hexagonal YPt2Al [P6_3/mmc, no. 194]
functional: DFT-r2SCAN
electric field gradient V_zz at Pt: -6.43 ×10²¹ V/m²
η_Q(Pt): 0.00

monoclinic Ca8Pt2In [C2/m, no. 12]
functional: DFT-r2SCAN
electric field gradient V_zz at Pt: -4.63 ×10²¹ V/m²
η_Q(Pt): 0.78